Compound	Symmetry	Case	Method	Computed band gap [eV]
Au₃ZnAl₂	P4/mmm	on the lattice of Ni3ZnAl2	HSE06	0.00
Zn₂Al₂Se₅	P3̄m1	-	HSE06+D3	1.26